Simulation summary

## (101) face of alpha-cristobalite SiO<sub>2</sub> with 2.4 O-bound trimethylsilyl groups and 2.4 OH groups per square nanometre, Nb atom (bonded to 5 Cl, and to O of the surface) of intact adsorbed NbCl5, surface coverage 0.61 nm⁻²
r2SCAN+rVV10 results
remark: one of several forms of this termination
shortest bond length Nb-Cl: 2.27 Å
longest bond length Nb-Cl: 2.36 Å
bond length Nb-O (to the surface): 2.33 Å
height above the adsorbate-free surface's top heavy atom: -1.2 Å

## Si(100)-(2×1):H with one H bonded to each Si of every dimer, band of the Si-H stretch of SiH bonded to three Si (4 modes per cell) at the reacting site before the step Si-H* + Hf(OMe)4 → Si-Hf(OMe)3* + MeOH, cell covering 1.2 square nanometres
DFT (PBEsol) results
mean length of the stretching bonds: 1.506 Å

## β-Si<sub>3</sub>N<sub>4</sub>(0001) functionalized with NH<sub>2</sub> at 6.0/nm² and NH at 6.0/nm², band of the antisymmetric C-H stretch of CH3 bonded to C (2 modes per cell) at the reacting site after the step N-Hf(NH2)(NEtMe)2* + NH3 → N-Hf(NH2)2(NEtMe)* + HNEtMe (earlier: Hf(NEtMe)4 binds at N-H and loses NEtMe as HNEtMe, then NH3 replaces the grafted group's NEtMe with NH2, releasing HNEtMe), cell covering 1.5 square nanometres
r2SCAN+rVV10 results
remark: such values missed their lab check in r2SCAN+rVV10; the product may have lower forms
harmonic wavenumber of the band's lowest mode: 3087 cm-1
harmonic wavenumber of the band's highest mode: 3100 cm-1
harmonic wavenumber (as seen by a field normal to the surface): 3095 cm-1
harmonic wavenumber (as seen by a field parallel to the surface): 3088 cm-1

## F migration along the N-terminated Rh(111)/TiN(111) coincidence interface, 16:13 coincidence cell, rotation angle 13.9°, TiN strained by -0.4% and -0.4%
DFT (PBEsol) results
remark: the same calculation in r2SCAN missed its lab check; an idealized interface
activation energy including any defect formation (along [-101]): 2.23 eV
activation energy including any defect formation (along [1-21]): 2.23 eV

## amorphous Ga-Zn oxide (Ga:Zn = 1:1), Zn atom (bonded to 4 O and 1 H; to 4 O without the defect; 1.82 Å from the defect) at interstitial H (charge -1; as H on metal; nearest metals Zn at 1.6 Å, Zn at 1.8 Å, Ga at 2.9 Å, Zn at 3.2 Å and Zn at 3.3 Å)
HSE06 on r2SCAN geometries results
remark: such values missed their lab check; a learned potential made the glass; usually not the lowest form at this charge
quadrupole coupling C_Q of ⁶⁷Zn: 7.6 MHz

## bare TiO<sub>2</sub>(110) in the rutile structure, ordered monolayer of the phosphonic acid C18H39O3P (R-PO(OH)2 → RPO3H* + H*, R = octadecyl, H* on a surface anion), Γ = 5.23 molecules nm⁻², 2/cell
optB88-vdW on rev-vdW-DF2 geometries results
remark: this kind of calculation missed its lab check; sensitive to the slab's thickness; such changes were mostly too negative; not every molecule is bonded to the surface; protons moved, so the layer isn't quite the equation's product
change in work function on coating (the step in the vacuum level, with no band bending): -1.60 eV

## Sb atom inserted into amorphous Ta<sub>40</sub>W<sub>35</sub>Si<sub>25</sub>, largest-void insertion with ionic relaxation, mean of the per-site values
PBEsol on r2SCAN geometries results
remark: the same calculation in r2SCAN missed its lab check; a learned potential made the glass; an estimate, as the glass settled further at some sites; single hops understate the barrier to diffusion
solution energy at the easiest hop's saddle (against bulk Sb): 3.42 eV

## the gas-phase protolysis AlH(CH3)2 + (CH3)2NNH2 → AlH(CH3N(CH3)NH)(CH3) + CH4
PW6B95-D3(BJ)//ωB97X-D3(BJ) results
remark: the same calculation in ωB97M-V missed its lab check on activation energies
activation enthalpy at 298 K (from separated reactants, singlet path): 10.1 kJ/mol

## wurtzite GaN in P6<sub>3</sub>mc, nitrogen self-interstitial neighboring scandium incorporated on the gallium sublattice (N<sub>i</sub>–Sc<sub>Ga</sub>), charge -1, atom: Sc with 5 N at 1.99 to 2.12 Å, part of the defect
DFT (r2SCAN) results
Bader charge of Sc (ground state): 1.83 e

## V_Ga-H complex near the interface of coherently strained Al0.25Ga0.75N on GaN(0001), 4.2 Å into the Al0.25Ga0.75N from interface 1, the Ga face, (0001), of GaN against Al0.25Ga0.75N
DFT (r2SCAN) results
remark: one site in one model; the defect moves or rebonds away from this site; a broken-symmetry spin state; not checked against measurements
binding energy (positive if bound) relative to interstitial H 5.0 Å into the Al0.25Ga0.75N (Fermi level at the VBM of GaN): 2.20 eV

## substitutional rhenium on an hafnium site in a-Hf<sub>41</sub>Si<sub>11</sub>N<sub>48</sub>, averaged over the different sites
PBEsol on r2SCAN geometries results
remark: not checked against measurements; a learned potential made the glass; some hops don't start from their lowest state; sites were chosen for an easy hop of the host's atom
binding energy to a neighbouring Hf vacancy (positive if they attract): -0.49 eV

## amorphous InGaZnO4 (cooled at 270 K/ps), O atom (bonded to 1 In and 2 Ga; 2.79 Å from the defect) at an O vacancy with one H 2.7 Å away (charge -1; as H on metal; the missing O was bonded to 1 In, 1 Ga and 1 Zn; the metals nearest to the vacant site are In at 1.3 Å, Ga at 1.6 Å, Zn at 2.7 Å, In at 3.1 Å and Ga at 3.4 Å)
DFT (r2SCAN) results
remark: not checked against measurements; a learned potential made the glass; metals trap two of the electrons, and in HSE06 such forms are almost never as stable as charge +1; without the cell's charged background, about 0.2 eV higher per unit of positive charge; with the core hole its sign may differ
initial-state O 1s binding-energy shift (relative to its element's mean in the defect-free film): 0.06 eV
initial-state O 1s binding-energy shift (relative to the same atom without the defect): 0.14 eV

## cubic Y<sub>2</sub>O<sub>3</sub> in Ia-3, silicon incorporated on the yttrium sublattice neighboring nitrogen incorporated on the oxygen sublattice (Si<sub>Y</sub>–N<sub>O</sub>), charge +3, C1 symmetry, local vibrational mode: the highest of 5, mainly a stretch of O-N
HSE06 at r2SCAN's lattice results
remark: its lab check passed, but had no case like this
harmonic wavenumber: 1077 cm-1

## aqueous-phase rupture of the Si–O linkage by H2O in hafnium silicate modeled as the cluster SiF<sub>3</sub>-OHf(OH)<sub>3</sub>, in neat water with 3 additional explicit waters, associative route
PBE0-D3(BJ)/SMD//B3LYP-D4 results
remark: this method missed its lab check; includes the metal's uptake of water; the metal may hold too few waters; forms with a further bridge, which can be much lower, were left out
Gibbs energy of the reactant complex relative to the separated reactants (25 °C): -36.2 kJ/mol
Gibbs energy of the first transition state relative to the separated reactants (Si-O forms and H transfer, 25 °C): -6.1 kJ/mol
Gibbs energy of the first intermediate relative to the separated reactants (adduct, 25 °C): -39.3 kJ/mol
Gibbs energy of the second transition state relative to the separated reactants (2 H transfers, 25 °C): -1.1 kJ/mol
Gibbs energy of the second intermediate relative to the separated reactants (adduct, 25 °C): -19.3 kJ/mol
Gibbs energy of the third transition state relative to the separated reactants (Si-O forms, 25 °C): 2.3 kJ/mol

## gas-phase dissociative ionization e⁻ + AlMe2(hmds) → AlMe2⁺ + hmds + 2 e⁻, hmds: bis(trimethylsilyl)amido
ωB97M-V//ωB97X-D3(BJ) results
remark: not checked against measurements
thermochemical threshold energy at 0 K: 10.97 eV

## Pt(111) (clean surface), Cl atom (bonded to 3 Pt of the surface) of reacted Si2Cl6 (split into Cl3Si (on Pt), Cl2Si (on Pt) and Cl (on Pt)), surface coverage 0.94 nm⁻²
r2SCAN ΔSCF on r2SCAN+rVV10 geometries results
remark: not checked against measurements; other products may be lower
core-level Cl 2p3/2 binding-energy shift (relative to Cl bonded to Si in gaseous Si2Cl6, after adding the adsorbate-free surface's work function): -2.36 eV
initial-state part of the Cl 2p3/2 shift (relative to Cl bonded to Si in gaseous Si2Cl6, after adding the adsorbate-free surface's work function): 1.19 eV
final-state (screening) part of the Cl 2p3/2 shift (relative to Cl bonded to Si in gaseous Si2Cl6, after adding the adsorbate-free surface's work function): -3.55 eV

## bare Cu(111), C atom (bonded to 3 H and C; one of 2 alike) of intact adsorbed 3-hexyne, coverage 0.67 per nm²
r2SCAN ΔSCF on r2SCAN+rVV10 geometries results
remark: not checked against measurements
core-level C 1s binding-energy shift (relative to C bonded to 3 H and C in gaseous hexyne, after adding the adsorbate-free surface's work function): -1.21 eV
initial-state part of the C 1s shift (relative to C bonded to 3 H and C in gaseous hexyne, after adding the adsorbate-free surface's work function): 0.83 eV
final-state (screening) part of the C 1s shift (relative to C bonded to 3 H and C in gaseous hexyne, after adding the adsorbate-free surface's work function): -2.04 eV

## tetragonal (P42/nmc) HfO2 with C on 3.12% of the anion sites and compensating vacancies on 3.12% of the O sites, stress-free, Hf32C2O60 cell
HSE06 on r2SCAN+rVV10 geometries results
remark: not checked against measurements; the tetragonal cell is distorted, and is tetragonal only on average
computed band gap (counting any defect levels): 3.68 eV

## a-GaZnO (Ga:Zn = 5:1), O atom (bonded to 3 Ga; 2.63 Å from the defect) at an O vacancy holding two H (charge +2; as one H on metal and a hydroxyl; the missing O was bonded to 3 Ga; nearest metals Ga at 1.6 Å, Ga at 2.6 Å, Ga at 3.0 Å, Ga at 3.3 Å and Ga at 3.3 Å)
HSE06 on r2SCAN geometries results
remark: such values missed their lab check; a learned potential made the glass
quadrupole coupling C_Q of ¹⁷O: 5.62 MHz

## antiparallel bilayer of Bi2Se3 sliding from AbCaB CbAcB to AbCaB AcBaC stacking, sites labeled bottom to top, uppercase for anions and lowercase for cations
HSE06-D3(BJ) on r2SCAN+rVV10 geometries results
remark: not checked against measurements; rough at this method's coarser settings
change in the electrostatic potential step (vacuum above minus below): -11.3 mV
switchable 2D polarization (half the magnitude of the change in the vertical dipole per area): 0.050 pC/m

## a free-standing (111) film of 6 cation layers cut from polar orthorhombic (Pca21) Hf0.5Zr0.5O2, polar axis c, Hf and Zr in alternate planes, with 1 × (OH⁻ added on the positive face and H⁺ added on the negative face), doped with 2 La for Hf and 1 O vacancy per 45 Å² cell, dopants in the middle layers
LDA on r2SCAN+rVV10 geometries results
remark: not checked against measurements; the doped film is only metastable
solution energy (taking up hexagonal La2O3 and giving off monoclinic HfO2): 0.147 eV per La

## FeCl2(10-14), reaction Fe* + TMEDA(g) → Fe(TMEDA)* (TMEDA = tetramethylethylenediamine) at a top Fe atom (originally bonded to 5 Cl), 1.50 nm² cell
HSE06-D3(BJ)//r2SCAN+rVV10 results
remark: not checked against measurements
reaction energy of the ligand's uptake: -1.59 eV

## amorphous In-Zn oxide (In:Zn = 1:2), O atom (bonded to 1 In and 3 Zn; 3.16 Å from the defect) at an O vacancy (charge +2; the missing O was bonded to 1 In and 3 Zn; nearest metals Zn at 1.8 Å, In at 2.5 Å, Zn at 2.5 Å, Zn at 2.6 Å and In at 3.3 Å)
HSE06 on r2SCAN geometries results
remark: such values missed their lab check; a learned potential made the glass; includes a lasting rearrangement of the glass
quadrupole coupling C_Q of ¹⁷O: 2.50 MHz

## interstitial N at the (112)[1-10] symmetric tilt grain boundary in θ-CuAl2, one solute atom per 0.83 nm²
RPBE results
remark: not checked against measurements; it's nearly two separate defects in one place; on the faces it's nearly two separate defects; the fracture surfaces are metastable; may depend strongly on the coverage
Rice-Wang change in the work of separation per solute atom (negative if embrittling) (solute at its most stable site on either fracture surface): 0.01 eV

## H-terminated Ge(110) with one H per top-layer Ge atom, etch step (*Ge)(*GeH)2GeI + I(g) → (*GeH)2GeI2 + *Ge• (I• breaking the Ge-Ge back bond), simulation cell with a 1.36 nm² cross-section parallel to the surface
r2SCAN+rVV10 results
remark: this method missed its lab check on barriers; semilocal DFT tends to lower or remove radicals' barriers
activation barrier (from the adsorbed state): 0.45 eV
reverse barrier: 0.46 eV

## amorphous In-Ga oxide (In:Ga = 2:1), O atom (bonded to 3 In and 1 Ga; 3.93 Å from the defect) at an O vacancy (charge 0; the missing O was bonded to 3 In; nearest metals In at 1.7 Å, In at 2.0 Å, In at 2.2 Å, In at 3.2 Å and In at 3.3 Å)
LAK on r2SCAN geometries results
remark: such values missed their lab check; a learned potential made the glass
quadrupole coupling C_Q of ¹⁷O: -3.02 MHz

## RuCp adsorbed on Al/Ru-terminated RuAl(110)
r2SCAN+rVV10//rev-vdW-DF2 results
remark: the same calculation in rev-vdW-DF2 missed its lab check; the slab's lower magnetic state isn't used
formation energy (against Ru(s), CH4(g) and H2(g)): 5.46 eV

## hydrogen loss from adsorbed CH<sub>3</sub>N(CH<sub>3</sub>)CH<sub>2</sub>C(CH<sub>3</sub>)O (CH<sub>3</sub>N(CH<sub>3</sub>)CH<sub>2</sub>C(CH<sub>3</sub>)O* → CH<sub>3</sub>N(CH<sub>3</sub>)CH<sub>2</sub>C(CH<sub>2</sub>)O* + H*) on the Ni/Si-terminated NiSi(010) slab with bulk axes b < a < c
r2SCAN+rVV10//rev-vdW-DF2 results
remark: not checked against measurements
reaction energy (each species adsorbed separately): 0.44 eV

## wurtzite GaN co-doped with Ca (12.5% of cation sites) and Ge (12.5% of cation sites), zero stress, single Ga<sub>36</sub>Ca<sub>6</sub>Ge<sub>6</sub>N<sub>48</sub> SQS, homogeneous polarization switching via the nonpolar h-BN-like phase
DFT (PBEsol) results
remark: the same calculation in r2SCAN+rVV10 missed its lab check; real films switch at far lower fields
intrinsic coercive field from the path's steepest slope (forward): 37.5 MV/cm
intrinsic coercive field from the path's steepest slope (backward): 37.7 MV/cm

## Cl at the Σ5 (001) twist grain boundary in fcc Ir, substituting for Ir, 2.71 solute atoms per nm²
LAK + Landauer transport results
remark: the same calculation in r2SCAN missed its lab check on pure metals' clean boundaries; may not be converged
specific resistance added to the clean boundary's: 0.172 fΩ m²
specific resistance: 0.796 fΩ m²
mean electron reflection probability: 61.3 %
Landauer conductance per area: 0.7707 ×10¹⁵ S/m²

## rhombohedral perovskite LaAlO<sub>3</sub>, silicon incorporated on the aluminum sublattice neighboring nitrogen incorporated on the oxygen sublattice (Si<sub>Al</sub>–N<sub>O</sub>), charge 0, atom: Al with 5 O at 1.91 to 1.94 Å and 1 N at 1.95 Å, 2.0 Å from the defect
r2SCAN ΔSCF results
remark: such values missed their lab check, which had only other elements
core-level Al 2p binding-energy shift (relative to the perfect crystal): -0.23 eV
initial-state part of the Al 2p shift (relative to the perfect crystal): -0.15 eV
final-state (screening) part of the Al 2p shift (relative to the perfect crystal): -0.08 eV

## gas-phase protolysis Ru(CH3)Cp(CO)2 + HBr → RuCpBr(CO)2 + CH4
ωB97X-D3(BJ) results
Ru-C distance (reacting bond in the first reactant): 2.12 Å
Ru-C Mayer bond order (reacting bond in the first reactant): 0.94
Hirshfeld charge on the Ru in the first reactant: 0.33 e
H-Br distance (reacting bond in the second reactant): 1.42 Å
H-Br Mayer bond order (reacting bond in the second reactant): 0.99